Computed values

compound & system & method & remark & ⁶⁹Ga isotropic hyperfine coupling [MHz] & anisotropic part (A∥ − a_iso)/2 of the ⁶⁹Ga hyperfine interaction [MHz] \\
\hline
gallium nitride & missing nitrogen atom paired with cadmium incorporated on the gallium sublattice, charge +1, spin 1/2, about Cs symmetry, nucleus: Ga with 4 N at 1.93 to 1.99 Å, 5.16 Å from the atom with the most spin & PBEsol on HSE06 geometries & this charge is never the stable one; rough, as it's sensitive to the k-mesh; the isotropic part lacks core polarization & 31.1 & 1.60 \\
monoclinic gallium oxide & lithium incorporated on the gallium sublattice paired with fluorine incorporated on the oxygen sublattice, charge 0, spin 1/2, on the Ga site with 4 O at a mean 1.84 Å and the O site with 3 Ga at a mean 1.91 Å, about C1 symmetry, nucleus: Ga with 4 O at 1.82 to 1.86 Å, 3.31 Å from the atom with the most spin & PBEsol on HSE06 geometries & the isotropic part lacks core polarization & -21.7 & 0.66 \\